## MgCdHg2Se4 (P-1)
hybrid DFT (HSE06) results
calculated lowest direct band-gap energy E_dir: 2.101 eV

## LaTiSbO6 (P312)
DFT-PBEsol results
calculated lowest direct band-gap energy E_dir: 3.029 eV

## C10H16N2O2 (P-1)
HSE06+D3(BJ) results
calculated lowest direct band-gap energy E_dir: 4.231 eV

## RbKH2S2O6 (P1), uniaxially strained by +3% along [001], zero transverse strain
hybrid DFT (HSE06) results
calculated lowest direct band-gap energy E_dir: 6.489 eV
strain energy Es: 0.420 meV/atom
longitudinal stress in uniaxial tension (+) or compression (−): 0.680 GPa